- Sn3Se2Te in C2/c: PBEsol (remark: without LO-TO splitting) top optical phonon 133 cm-1